{"formula": "4H-SiC", "sg": "P63mc", "case": "Sn on C's site, 4H polytype, hexagonal (h) C site, charge +1, 1 unpaired electron", "xc": "DFT-PBEsol", "remark": "rough, as its electronic state depends on the k-points", "distance between Sn and its nearest Si neighbour [Å]": 2.30, "distance between Sn and its 2nd closest neighboring Si atom [Å]": 2.31, "3rd to 4th shortest Sn–Si interatomic distance [Å]": 2.31}